Formula  System  Method  3D Li vacancy migration barrier [eV]
tetragonal lithium metaborate  ion: Li, by: vacancy, directions: 3  r2SCAN (on a learned potential's structures, which DFT didn't relax again where its forces were small, with any size correction from that potential's own relaxations)  0.19